We ran HSE06+D3 on HfSn3S6Se2 (P3m1) (biaxial ε∥ = +3%, (10-10) plane) and found that its computed Eg^dir is 1.753 eV, its strain-induced change in total energy is 9.185 meV/atom and its average in-plane stress (σxx + σyy)/2 (tensile > 0) is 1.893 GPa.
When a two-dimensional crystal of WMoS3Te (under an in-plane biaxial strain of +3.2%) is calculated with GLLB-SC, the computed Eg^dir is 1.458 eV.
When a sheet of PbFBr is calculated with evGW0@r²SCAN, the computed Eg^dir is 5.855 eV.
When C20H18 (C2) (P = 3 GPa) is calculated with rVV10, the computed Eg^dir is 2.936 eV.
When ZrSnSe2S2 (P-4) (P = 6 GPa) is calculated with HSE06@PBE, the computed Eg^dir is 1.746 eV.
When Cu2HgSiSSe3 (Cm) is calculated with PBE0, the computed Eg^dir is 1.734 eV.
When lanthanum stannate pyrochlore is calculated with WC, the computed Eg^dir is 2.771 eV. As measured, it has a band gap of 4.3 eV (pyrochlore).
We ran HSE06 on Sc3Al2N5 (I-4m2) and found that its computed Eg^dir is 3.297 eV.
We ran r²SCAN+rVV10 on C2H2Cl4 (P21/c) (at 1.5 GPa) and found that its computed Eg^dir is 5.319 eV.
We ran B1WC on ordered Sn0.5Ge0.5Se (C2/m) (+2% [0001] uniaxial strain, lateral dimensions fixed) and found that its computed Eg^dir is 0.563 eV.
When C2H2N6O4 (P21/c) (at 1.5 GPa) is calculated with HSE06+D3(BJ), the computed Eg^dir is 4.856 eV.
When matlockite-type BaFI (P4/nmm) is calculated with HSE06, the computed Eg^dir is 4.910 eV.